DFT results

## Ir2Si (Pnma)
DFT (r2SCAN) results
shear modulus: 118 GPa
Young's modulus: 313 GPa

## Pd₂SnBi (Pmmn, no. 59)
r2SCAN+rVV10 results
shear modulus: 26 GPa
Young's modulus: 73 GPa

## Sc₄ZnIn₃ (Im3̄m, no. 229)
DFT (r2SCAN) results
shear modulus: 33 GPa
Young's modulus: 87 GPa

## Cd₃BeS₄ (I4̄2m, no. 121)
DFT (r2SCAN) results
shear modulus: 25 GPa
Young's modulus: 66 GPa

## Tl₃VS₄ (I4̄3m, no. 217)
DFT (r2SCAN) results
shear modulus: 8 GPa
Young's modulus: 21 GPa

## GaCrO₃ (R3̄, no. 148)
r2SCAN+U results
shear modulus: 108 GPa
Young's modulus: 280 GPa

## BaCrTeO₆ (C2, no. 5)
DFT (r2SCAN) results
shear modulus: 38 GPa
Young's modulus: 101 GPa

## CoV₂S₄ (C2/m, no. 12)
DFT (r2SCAN) results
shear modulus: 56 GPa
Young's modulus: 136 GPa

## Ga₁₁O₁₅N (P1, no. 1)
DFT (r2SCAN) results
shear modulus: 90 GPa
Young's modulus: 234 GPa

## BaNiOsO₆ (P312, no. 149)
DFT (r2SCAN) results
shear modulus: 28 GPa
Young's modulus: 76 GPa

## HgGa₄As₄Se (Cm, no. 8)
DFT (r2SCAN) results
shear modulus: 38 GPa
Young's modulus: 95 GPa

## HfRh3Ge2 (P63/mmc)
DFT (r2SCAN) results
shear modulus: 76 GPa
Young's modulus: 204 GPa

## HfFe₂Si₂ (Pbcm, no. 57)
DFT (r2SCAN) results
shear modulus: 104 GPa
Young's modulus: 260 GPa

## Sr16Cu8O23 (P-1)
r2SCAN+U results
shear modulus: 57 GPa
Young's modulus: 145 GPa

## Ba3CeTe7 (Imm2)
r2SCAN+rVV10 results
shear modulus: 15 GPa
Young's modulus: 38 GPa

## ZnIn₂SnO₆ (R3, no. 146)
r2SCAN+rVV10 results
shear modulus: 71 GPa
Young's modulus: 188 GPa